## tetragonal SrTiO3 (I4/mcm), Ru on Ti's site, charge 0, spin 1, about C1 symmetry, nucleus: Ti with 6 O at 1.87 to 2.04 Å, 3.92 Å from the atom with the most spin
DFT-HSE06 results
remark: not checked against measurements; some of the distortion may be the host's own
quadrupole coupling eQVzz/h of ⁴⁷Ti: 11.1 MHz
field-gradient asymmetry η: 0.44

## rutile TiO2 (P42/mnm), Ir on Ti's site, charge +1, spin 1, about D2h symmetry, nucleus: Ti with 6 O at 1.88 to 2.05 Å, 3.61 Å from the atom with the most spin, mean of 4 alike
DD-PBE0 on HSE06 geometries results
remark: not checked against measurements
quadrupole coupling eQVzz/h of ⁴⁷Ti: -18.3 MHz

## wurtzite AlN (P63mc), Mg on Al's site next to Ti on Al's site, charge +1, spin 1/2, about Cs symmetry, nucleus: Ti with 4 N at 1.88 to 1.93 Å, part of the defect, 4.99 Å from the atom with the most spin
PBEsol on HSE06 geometries results
remark: not checked against measurements
quadrupole coupling eQVzz/h of ⁴⁷Ti: 10.8 MHz

## zircon-type HfSiO₄, titanium dopant on a hafnium site, charge -1, spin 1/2, about D2d symmetry, nucleus: Ti with 8 O at 2.12 to 2.27 Å, part of the defect and with the most spin
r2SCAN on HSE06 geometries results
remark: not checked against measurements
quadrupole coupling eQVzz/h of ⁴⁷Ti: 77.2 MHz